With r2SCAN, we obtain for the (331) face of L21 SnPd$_{2}$Tb a WF of 3.29 eV.
Calculations on Ba$_{3}$Li$_{4}$As$_{4}$ (Immm, orthorhombic) with r2SCAN+rVV10 yield a crystal elongation from the Wulff construction of 1.06, a flatness of the crystal's equilibrium form of 1.045, an area fraction of the dominant facet family in the Wulff shape of 28 %, a mean specific surface energy of the Wulff polyhedron of 0.75 J m⁻², a formation energy ΔE$_{f}$ for a 5 nm crystallite of -0.986 eV/atom and an ECS sphericity of 0.95.
Calculations on Bi$_{2}$Rb$_{3}$I$_{6}$Br$_{3}$ (P$\bar{3}$m1, trigonal) with r2SCAN+rVV10 yield an E$_{f}$ of -1.13 eV/atom.
With the study of adsorption in HSE06+D4 (starting from r2SCAN's structures), we obtain for the (101) face of WNiSr$_{2}$O$_{6}$ (I4/m, tetragonal) an energy of adsorption of H$_{2}$O from the D4-corrected HSE06 hybrid functional of -0.88 eV, an energy of adsorption of NH$_{3}$ from the D4-corrected HSE06 hybrid functional of -0.91 eV and a HSE06+D4 adsorption energy difference (H$_{2}$O minus NH$_{3}$) of 0.03 eV.
Calculations on BaGe(PO4)2 (P-3) with an estimate of Ce³⁺'s light (r2SCAN+U ΔSCF and a learned potential's force constants) yield an estimated Stokes shift for trivalent cerium of 0.15 eV and a predicted full width at half maximum of each of the two Ce³⁺ emission sub-bands at 300 K of 157 meV.
With PBEsol, we obtain for Zr$_{5}$CN$_{4}$ (R$\bar{3}$m, rhombohedral) a mean atomic volume of 12.0 Å³/atom.
With r2SCAN+rVV10, we obtain for GaCdCa (Pnma, orthorhombic) a theoretical E$_{g}$ of 0.00 eV.
Calculations on Mo$_{2}$MnSe$_{4}$ (C2/m, monoclinic) with HSE06 yield a theoretical E$_{g}$ of 1.07 eV.
Calculations on RuAuTe$_{4}$ (P2/m, monoclinic) with r2SCAN yield a theoretical E$_{g}$ of 0.00 eV.
Calculations on V2GaN (P63/mmc) with PBEsol yield a K$_{0}$ of 190 GPa.
Calculations on ilmenite SnCdO$_{3}$ with r2SCAN yield an ε$_{∞}$ (r2SCAN) of 4.33.
Calculations on Sc6AuZn5 (Cmmm) with r2SCAN yield an E$_{f}$ of -0.49 eV/atom.
With r2SCAN+rVV10, we obtain for Al$_{3}$RhSc$_{3}$Ge$_{2}$ (P$\bar{6}$2m, hexagonal) a theoretical E$_{g}$ of 0.00 eV.
Calculations on CrTbO$_{3}$ (Pnma, orthorhombic) with HSE06 yield a mass density of 7.86 g/cm^3 and a signed distance to the hull of all other phases (positive above) of -64 meV/atom.
With r2SCAN+rVV10, we obtain for Hf3C2N (P-3m1) a K$_{0}$ of 261 GPa.
With r2SCAN, we obtain for CoFeB$_{2}$ (Pmn2$_{1}$, orthorhombic) a mean atomic volume of 7.8 Å³/atom.
Calculations on thortveitite-type Sc$_{2}$Ge$_{2}$O$_{7}$ with HSE06 yield a HSE06 conduction-band complexity factor of 1, a HSE06 electron effective mass along the lightest direction of 0.43 mₑ, a HSE06 electron effective mass along the heaviest direction of 0.73 mₑ, a minimum vertical separation between the two lowest conduction bands near the CBM (HSE06) of 0.54 eV, an assured N$_{v}$*K* for electrons (HSE06) of 0.9 and an assured m*$_{DOS}$,e (HSE06) of 0.56 mₑ.
Calculations on the (001) face of Fe$_{2}$ZrSi$_{2}$ (I4/mmm, tetragonal) with RPBE (remark: relaxed again to a c axis 11% shorter than its try's) yield an energy of hydrogen adsorption with the revised Perdew–Burke–Ernzerhof (RPBE) functional of -0.19 eV.
Calculations on TeSe (P1, triclinic) with HSE06 with spin-orbit coupling yield an E$_{g}$,dir − E$_{g}$ (HSE06+SOC) of 0.05 eV and a HSE06 band gap reduction due to spin-orbit coupling of 0.16 eV.
With r2SCAN, we obtain for a $\mathrm{Cu_{i}}$ center in SrGe$_{4}$O$_{9}$ (P321, trigonal) (remark: may include the filling of a band) a binding energy of a single interstitial Cu atom of -3.05 eV.
Calculations on delafossite AgInO2 (R-3m) with r2SCAN yield a net magnetization of 0.00 Bohr magnetons per atom.
Calculations on the (10$\bar{1}$1) face of IrO$_{3}$ (R$\bar{3}$c, rhombohedral) with r2SCAN yield an E$_{surf}$ of 1.19 J m⁻².
Calculations on ordered CuGa$_{0.0625}$Al$_{0.9375}$Se$_{1.5}$S$_{0.5}$ (P1, triclinic) with B3LYP yield a theoretical E$_{g}$ of 2.54 eV.
Calculations on La$_{3}$Ge$_{2}$Si$_{2}$ (C2/m, monoclinic) with r2SCAN yield a mean atomic volume of 25.1 Å³/atom.